First-principles data

formula  symmetry  theory  result
FeCoNiPt  Pmmm  DFT-r2SCAN  minimum iron–cobalt bond distance d<sub>min</sub> 2.57 Å; minimum nickel–platinum bond distance d<sub>min</sub> 2.57 Å
Pd<sub>5</sub>Ca<sub>6</sub>  Immm  DFT-r2SCAN  minimum calcium–palladium bond distance d<sub>min</sub> 2.99 Å
Np<sub>2</sub>ONS  P3m1  DFT-r2SCAN  minimum neptunium–oxygen bond distance d<sub>min</sub> 2.28 Å; minimum neptunium–nitrogen bond distance d<sub>min</sub> 2.30 Å; minimum neptunium–sulfur bond distance d<sub>min</sub> 2.92 Å
Ag2AuSnS4  I-42m  DFT-r2SCAN  minimum tin–sulfur bond distance d<sub>min</sub> 2.43 Å; minimum gold–sulfur bond distance d<sub>min</sub> 2.48 Å; minimum silver–sulfur bond distance d<sub>min</sub> 2.52 Å
MoW<sub>2</sub>Te<sub>4</sub>Se<sub>2</sub>  P3m1  r2SCAN+rVV10  minimum molybdenum–selenium bond distance d<sub>min</sub> 2.56 Å; minimum tungsten–tellurium bond distance d<sub>min</sub> 2.71 Å
LaAuO  P4/nmm  DFT-r2SCAN  minimum lanthanum–oxygen bond distance d<sub>min</sub> 2.37 Å; d<sub>NN</sub>(Au–Au) 3.15 Å
PbRb<sub>2</sub>P<sub>4</sub>O<sub>12</sub>  I-4  DFT-r2SCAN  minimum phosphorus–oxygen bond distance d<sub>min</sub> 1.48 Å; minimum lead–oxygen bond distance d<sub>min</sub> 2.58 Å; minimum rubidium–oxygen bond distance d<sub>min</sub> 2.87 Å
Rh<sub>5</sub>Y<sub>4</sub>Sr  P4/mmm  DFT-r2SCAN  minimum yttrium–rhodium bond distance d<sub>min</sub> 2.85 Å; minimum strontium–rhodium bond distance d<sub>min</sub> 3.20 Å
Pt<sub>2</sub>Y<sub>6</sub>S  P2<sub>1</sub>/c  DFT-r2SCAN  minimum yttrium–sulfur bond distance d<sub>min</sub> 2.69 Å; minimum yttrium–platinum bond distance d<sub>min</sub> 2.82 Å
PrHBrCl  R3m  r2SCAN+rVV10  minimum praseodymium–hydrogen bond distance d<sub>min</sub> 2.30 Å; minimum praseodymium–chlorine bond distance d<sub>min</sub> 2.90 Å; minimum hydrogen–bromine bond distance d<sub>min</sub> 3.02 Å
Ti<sub>3</sub>PtSr<sub>4</sub>O<sub>12</sub>  P4/m  DFT-r2SCAN  minimum titanium–oxygen bond distance d<sub>min</sub> 1.94 Å; minimum platinum–oxygen bond distance d<sub>min</sub> 1.99 Å; minimum strontium–oxygen bond distance d<sub>min</sub> 2.61 Å
RbCeAuTe3  Cmcm  r2SCAN+rVV10  minimum gold–tellurium bond distance d<sub>min</sub> 2.74 Å; minimum cerium–tellurium bond distance d<sub>min</sub> 3.07 Å; minimum rubidium–tellurium bond distance d<sub>min</sub> 3.64 Å
Cu<sub>3</sub>Ni  Pmmm  DFT-r2SCAN  d<sub>NN</sub>(Cu–Cu) 2.48 Å; minimum nickel–copper bond distance d<sub>min</sub> 2.49 Å
KRbCsSb  P-3m1  r2SCAN+rVV10  minimum potassium–antimony bond distance d<sub>min</sub> 3.55 Å; minimum rubidium–antimony bond distance d<sub>min</sub> 3.75 Å; minimum cesium–rubidium bond distance d<sub>min</sub> 3.83 Å
RuCuF<sub>7</sub>  Imma  r2SCAN+U  minimum ruthenium–fluorine bond distance d<sub>min</sub> 1.84 Å; minimum copper–fluorine bond distance d<sub>min</sub> 1.85 Å
In<sub>2</sub>PdMg<sub>7</sub>  C2/c  DFT-r2SCAN  minimum magnesium–palladium bond distance d<sub>min</sub> 2.62 Å; minimum magnesium–indium bond distance d<sub>min</sub> 2.91 Å
Rh<sub>6</sub>Sc<sub>5</sub>Y  Cmmm  DFT-r2SCAN  minimum scandium–rhodium bond distance d<sub>min</sub> 2.76 Å; minimum yttrium–rhodium bond distance d<sub>min</sub> 2.85 Å
Au<sub>5</sub>As  Amm2  DFT-r2SCAN  minimum gold–arsenic bond distance d<sub>min</sub> 2.85 Å; d<sub>NN</sub>(Au–Au) 2.87 Å
SrLaN2  C2/m  DFT-r2SCAN  d<sub>NN</sub>(N–N) 1.34 Å; minimum lanthanum–nitrogen bond distance d<sub>min</sub> 2.39 Å; minimum strontium–nitrogen bond distance d<sub>min</sub> 2.62 Å
Ag<sub>4</sub>Pt<sub>7</sub>  C2/m  DFT-r2SCAN  d<sub>NN</sub>(Ag–Ag) 2.73 Å; d<sub>NN</sub>(Pt–Pt) 2.74 Å
Rh<sub>4</sub>Y<sub>3</sub>As<sub>4</sub>  Immm  DFT-r2SCAN  minimum rhodium–arsenic bond distance d<sub>min</sub> 2.51 Å; minimum yttrium–arsenic bond distance d<sub>min</sub> 2.90 Å
CdInGaTeSe3  P1  r2SCAN+rVV10  minimum gallium–selenium bond distance d<sub>min</sub> 2.42 Å; minimum indium–selenium bond distance d<sub>min</sub> 2.60 Å; minimum gallium–tellurium bond distance d<sub>min</sub> 2.62 Å; minimum cadmium–selenium bond distance d<sub>min</sub> 2.65 Å
Ni<sub>12</sub>GdB<sub>6</sub>  Cmc2<sub>1</sub>  DFT-r2SCAN  minimum nickel–boron bond distance d<sub>min</sub> 1.97 Å; minimum gadolinium–boron bond distance d<sub>min</sub> 2.98 Å
In<sub>3</sub>MgLa<sub>5</sub>  P6<sub>3</sub>/mcm  DFT-r2SCAN  minimum lanthanum–indium bond distance d<sub>min</sub> 3.25 Å; d<sub>NN</sub>(La–La) 3.47 Å; d<sub>NN</sub>(Mg–Mg) 3.47 Å
SnPt<sub>2</sub>Pd<sub>6</sub>  C2/m  DFT-r2SCAN  d<sub>NN</sub>(Pt–Pt) 2.74 Å; minimum palladium–platinum bond distance d<sub>min</sub> 2.76 Å; minimum palladium–tin bond distance d<sub>min</sub> 2.77 Å
Au<sub>3</sub>Er  Pmmn  DFT-r2SCAN  d<sub>NN</sub>(Au–Au) 2.93 Å; minimum erbium–gold bond distance d<sub>min</sub> 2.96 Å
C<sub>12</sub>H<sub>20</sub>N<sub>14</sub>Ni  P-1  r2SCAN+rVV10  minimum nitrogen–hydrogen bond distance d<sub>min</sub> 1.01 Å; minimum carbon–hydrogen bond distance d<sub>min</sub> 1.09 Å; d<sub>NN</sub>(N–N) 1.16 Å; minimum carbon–nitrogen bond distance d<sub>min</sub> 1.30 Å; minimum nickel–nitrogen bond distance d<sub>min</sub> 2.05 Å
ZrSc<sub>2</sub>Ba<sub>3</sub>O<sub>9</sub>  P-3m1  DFT-r2SCAN  minimum scandium–oxygen bond distance d<sub>min</sub> 2.09 Å; minimum zirconium–oxygen bond distance d<sub>min</sub> 2.09 Å; minimum barium–oxygen bond distance d<sub>min</sub> 2.95 Å
C16H20N10O8Zn  P-1  r2SCAN+rVV10  minimum zinc–oxygen bond distance d<sub>min</sub> 2.08 Å
Co<sub>3</sub>CrPa<sub>2</sub>P<sub>4</sub>  P-4m2  DFT-r2SCAN  minimum cobalt–phosphorus bond distance d<sub>min</sub> 2.21 Å; minimum chromium–phosphorus bond distance d<sub>min</sub> 2.31 Å; minimum protactinium–chromium bond distance d<sub>min</sub> 2.95 Å
C<sub>12</sub>H<sub>15</sub>FN<sub>2</sub>O<sub>4</sub>  C2  r2SCAN+rVV10  minimum carbon–fluorine bond distance d<sub>min</sub> 1.40 Å
SnBeCs<sub>2</sub>Te<sub>4</sub>  Fddd  r2SCAN+rVV10  minimum beryllium–tellurium bond distance d<sub>min</sub> 2.52 Å; minimum tin–tellurium bond distance d<sub>min</sub> 2.73 Å; minimum cesium–tellurium bond distance d<sub>min</sub> 3.90 Å